Calculated properties

| compound | symmetry | case | method | remark | result |
|---|---|---|---|---|---|
| NbS₂ (niobium disulfide) | P4₂/mnm, #136 | - | AM05 | - | density of states within about 0.2 eV of the Fermi level 0.498 states/eV per atom |
| PdPtGeSi | Pmn2₁, #31 | - | GGA-PBEsol | - | density of states within about 0.2 eV of the Fermi level 0.244 states/eV per atom |
| Co (cobalt) | - | slab cut parallel to the (0001) plane, t ≈ 12 Å, outermost Co atoms replaced with Ir | GGA-PBE | - | density of states within about 0.2 eV of the Fermi level 1.016 states/eV per atom; spin polarisation near the Fermi level -30.02 %; largest spin moment on one atom 1.724 μB |
| VTiS₄ | P2/m, #10 | - | PBE+D3(BJ) | - | density of states within about 0.2 eV of the Fermi level 0.567 states/eV per atom |
| L1₁-ordered CuPt | - | (10-10) facet, 5.5 Å slab | GGA-PBE | - | density of states within about 0.2 eV of the Fermi level 0.861 states/eV per atom |
| NiCoSi₂ | Pmc2₁, #26 | - | r2SCAN meta-GGA | - | density of states within about 0.2 eV of the Fermi level 0.318 states/eV per atom |
| NiCoSi₄ | I4₁/amd, #141 | (110) facet, 7.6 Å slab | DFT-LDA | - | density of states within about 0.2 eV of the Fermi level 0.371 states/eV per atom |
| NiPtSi₂ | Pmn2₁, #31 | - | WC | - | density of states within about 0.2 eV of the Fermi level 0.271 states/eV per atom |
| CoTiSi | Pnma, #62 | (100) facet, 12.1 Å slab | DFT-LDA | - | density of states within about 0.2 eV of the Fermi level 0.920 states/eV per atom |
| Mg₂Sb₃ | P-3m1, #164 | (11-20) facet, 9.6 Å slab | PBE+D3(BJ) | doubtful | density of states within about 0.2 eV of the Fermi level 0.123 states/eV per atom |
| Ni₂CoSi₆ | I4/mmm, #139 | - | GGA-PBE | - | density of states within about 0.2 eV of the Fermi level 0.168 states/eV per atom |
| Mn₂WB₄ | Immm, #71 | (010) facet, 4.6 Å slab | r2SCAN meta-GGA | - | density of states within about 0.2 eV of the Fermi level 0.507 states/eV per atom; spin polarisation near the Fermi level 30.09 %; largest spin moment on one atom 2.943 μB |
| Sc₂BC₂ | I4/mmm, #139 | (110) facet, 4.7 Å slab | GGA-PBE | - | density of states within about 0.2 eV of the Fermi level 0.490 states/eV per atom |
| Zr₃ScSi₄ | Imm2, #44 | (100) facet, 7.6 Å slab | GGA-PBE | - | density of states within about 0.2 eV of the Fermi level 0.681 states/eV per atom |
| FeB-type titanium monosilicide | Pnma, #62 | (100) facet, 12.9 Å slab | GGA-PBEsol | - | density of states within about 0.2 eV of the Fermi level 0.536 states/eV per atom |
| TiAl | P-6m2 | (11-20) surface, 7.2 Å film | r2SCAN meta-GGA | - | density of states within about 0.2 eV of the Fermi level 0.744 states/eV per atom |
| LaB₆ (lanthanum hexaboride) | Pm-3m, #221 | (110) facet, 5.9 Å slab | GGA-PBE | - | density of states within about 0.2 eV of the Fermi level 0.482 states/eV per atom |
| alpha-HgNa | - | (001) facet, 5.4 Å slab | GGA-PBE | - | density of states within about 0.2 eV of the Fermi level 0.419 states/eV per atom |
| CdAu | - | slab cut parallel to the (11-20) plane, t ≈ 8 Å, outermost Cd atoms replaced with Tl | PBE+D4 | doubtful | density of states within about 0.2 eV of the Fermi level 0.455 states/eV per atom |
| Ta2W2Mo3 | C2/m | (110) surface, 4.4 Å film | r2SCAN meta-GGA | - | density of states within about 0.2 eV of the Fermi level 0.909 states/eV per atom |
| B32 InNa | - | - | DFT-LDA | - | density of states within about 0.2 eV of the Fermi level 0.272 states/eV per atom; mean Fermi velocity 7.286 10⁵ m/s |
| VHfN₂ | P-6m2, #187 | - | r2SCAN meta-GGA | - | density of states within about 0.2 eV of the Fermi level 0.439 states/eV per atom; mean Fermi velocity 3.268 10⁵ m/s |
| Ta₄N₅ | I4/m, #87 | (001) facet, 6.4 Å slab | GGA-PBE | - | density of states within about 0.2 eV of the Fermi level 0.342 states/eV per atom |
| lonsdaleite-type tin | - | (0001) facet, slab thickness 18.9 Å, H-passivated | PBE+SOC | doubtful | density of states within about 0.2 eV of the Fermi level 0.026 states/eV per atom |
| Ti₅HfN₆ | C2/m, #12 | (100) facet, 4.5 Å slab | r2SCAN meta-GGA | - | density of states within about 0.2 eV of the Fermi level 0.443 states/eV per atom |
| FeI2 | P-3m1 | sheet, 1 layer | LDA (VWN) | not the ground state | density of states within about 0.2 eV of the Fermi level 1.271 states/eV per atom; spin polarisation near the Fermi level -97.66 %; largest spin moment on one atom 3.395 μB |
| SnTiSe₄ | P2/m, #10 | nanosheet, 1-layer slab | GGA-PBEsol | - | density of states within about 0.2 eV of the Fermi level 0.215 states/eV per atom |
| ordered Hf₀.₆Zr₀.₄ | C2/m, #12 | (001) facet, 7.2 Å slab | DFT-LDA | - | density of states within about 0.2 eV of the Fermi level 1.446 states/eV per atom |
| TaNbN2 | P-6m2 | (11-20) surface, 5.9 Å film | GGA-PBE | - | density of states within about 0.2 eV of the Fermi level 0.616 states/eV per atom |
| WSiC₂ | Pmn2₁, #31 | (010) facet, 6.6 Å slab | GGA-PBEsol | - | density of states within about 0.2 eV of the Fermi level 1.008 states/eV per atom |
| HfSTe | P3m1, #156 | nanosheet, 2-layer-thick film | PBE+D3(BJ) | - | density of states within about 0.2 eV of the Fermi level 0.223 states/eV per atom |
| PdPtW | Imm2, #44 | (100) facet, 4.1 Å slab | r2SCAN meta-GGA | - | density of states within about 0.2 eV of the Fermi level 0.890 states/eV per atom |